Computed values

PET-OMat-S (machine-learned potential) predicts that Heusler MnCo2Si (+2% equibiaxial strain in (111)) has an energy relative to the unstrained structure of 11.67 meV per atom and a ⟨σ_∥⟩ (tension positive) of 8.169 GPa.
GFN1-xTB (tight binding) gives Nb8Ti in I4/mmm (-3.6% biaxial strain in the (100) plane) an energy relative to the unstrained structure of 19.87 meV per atom and a ⟨σ_∥⟩ (tension positive) of -4.173 GPa.
MACE-MPA-0 (machine-learned potential) gives a sheet of Hf4ZrSe10 (+0.75% biaxial strain in its plane) an energy relative to the unstrained structure of 1.092 meV per atom and an average in-plane stress σ_2D (+ tensile, − compressive) of 0.549 N/m.
DFT (PBEsol) predicts that Pb3CdSe4 in P4/mmm, #123 (+2% equibiaxial strain in (100)) has an energy relative to the unstrained structure of 6.213 meV per atom and a ⟨σ_∥⟩ (tension positive) of 1.856 GPa.
r2SCAN meta-GGA predicts that TaRu2In in Fm-3m, #225 (applied [110]–[001] shear of +4.5%) has an energy relative to the unstrained structure of 13.05 meV per atom and a shear stress σ_s of 5.824 GPa.
PET-OMat-S (machine-learned potential) predicts that MnFe2CoNi in Fmm2, #42 (ε = +2% along [010], all other strain components zero) has an energy relative to the unstrained structure of 3.909 meV per atom and a uniaxial stress σ (positive in tension) of 5.504 GPa.
r2SCAN+D3(BJ) predicts that C2Cl2FNS in P212121 (+2.4% biaxial strain in the (001) plane) has an energy relative to the unstrained structure of 0.822 meV per atom and a ⟨σ_∥⟩ (tension positive) of 0.265 GPa.
DFT (PBEsol) gives TiSn3S7Se in R3m, #160 (ε_[0001] = +2%, uniaxial) an energy relative to the unstrained structure of 2.027 meV per atom and a uniaxial stress σ (positive in tension) of 1.498 GPa.
rVV10 predicts that C4H6N6O3 in C2/c (+2.4% biaxial strain in the (001) plane) has an energy relative to the unstrained structure of 1.290 meV per atom and a ⟨σ_∥⟩ (tension positive) of 0.860 GPa.
SevenNet-0+D3(BJ) (machine-learned potential) gives stannite Cu2ZnGeSe4 in I-42m (-1% biaxial strain in the (100) plane) an energy relative to the unstrained structure of 0.631 meV per atom and a ⟨σ_∥⟩ (tension positive) of -0.468 GPa.
MACE-MPA-0 (machine-learned potential) gives MgCoIrSn in F-43m, #216 (+3% equibiaxial strain in (110)) an energy relative to the unstrained structure of 19.00 meV per atom and a ⟨σ_∥⟩ (tension positive) of 6.026 GPa.
SevenNet-l3i5 (machine-learned potential) gives LiMgLa2Ru2Si4 in C222, #21 (+3% biaxial (001) strain at constant perpendicular cell length) an energy relative to the unstrained structure of 21.07 meV per atom and a ⟨σ_∥⟩ (tension positive) of 5.742 GPa.
SevenNet-l3i5+D3(BJ) (machine-learned potential) predicts that Li2O in Pnma, #62 (-1.5% equibiaxial strain in (100)) has an energy relative to the unstrained structure of 2.036 meV per atom and a ⟨σ_∥⟩ (tension positive) of -3.147 GPa.
r2SCAN meta-GGA predicts that monoclinic Cu2GeS3 (-2% equibiaxial strain in (100)) (remark: doubtful: two programs disagree under PBEsol) has an energy relative to the unstrained structure of 8.254 meV per atom.
r2SCAN+D3(BJ) predicts that MgIn2S4 in P63mc (-0.5% uniaxial strain along [1-100]) has an energy relative to the unstrained structure of 0.112 meV per atom and a uniaxial stress σ (positive in tension) of -0.298 GPa.
SevenNet-l3i5 (machine-learned potential) gives K2NaLaF6 in I4/m, #87 (+0.75% equibiaxial strain in (001)) an energy relative to the unstrained structure of 0.283 meV per atom and a ⟨σ_∥⟩ (tension positive) of 0.326 GPa.